| formula | symmetry | observed | theory | bulk modulus [GPa] |
|---|---|---|---|---|
| ReWTa | I4mm, #107 | - | r²SCAN | 305 |
| Ni9Hf2Ge | P4/mmm, #123 | - | GGA-PBEsol | 206 |
| ZnTiN2 | Pmc21 | - | r²SCAN | 172 |
| VO | Pmmn, #59 | - | r²SCAN | 187 |
| CaNaAs | P4/nmm, #129 | - | r²SCAN | 41 |
| BaC2O4·H2O | C2/m, #12 | - | r2SCAN+rVV10 | 49 |
| Ta4Mn3Ba8O24 | P-3m1, #164 | - | r2SCAN+U | 133 |
| Ta6Re4Au | I4/mmm | - | r²SCAN | 263 |
| AgAcO2 | R-3m, #166 | - | r²SCAN | 90 |
| MoCdN2 | P6_3/mmc, #194 | - | r²SCAN | 226 |
| Ru5Fe3Ba2K2As4P4 | Cmm2, #35 | - | GGA-PBEsol | 62 |
| RuGaO4 | Cmmm, #65 | - | r²SCAN | 198 |
| MnO | P6_3/mmc, #194 | MnO (halite, Fm-3m): bulk modulus 148 GPa (static compression) | r2SCAN+U | 159 |
| CsSeO2F | Pnma | - | r²SCAN | 20 |
| MnSc3C4 | Immm, #71 | - | r²SCAN | 167 |
| Ni6Zn2Li8O15 | I4/mmm, #139 | - | r²SCAN | 149 |